Calculated properties

compound  symmetry  theory  remark  result
rhombohedral Li6AcSb3  R-3m, No. 166  r2SCAN+rVV10  -  bulk modulus 40 GPa
schafarzikite-type ZnSb2O4  -  r2SCAN  -  mass density 5.68 g/cc; decomposition energy (negative if stable) -8 meV atom⁻¹; cohesive energy of the solid 4.04 eV per atom
Ta12Sb3Se2  Cmmm  r2SCAN  the magnetic order is undecided  maximum local magnetic moment 0.44 μB; magnetic polarization J 0.00 T; abs(P(EF)) 0.00 %; energy gain of the FM state over the most stable alternative spin configuration 0.0 meV per magnetic atom
Zn2Ti5O12  P63mc  HSE06  -  ΔHf -2.8 eV per atom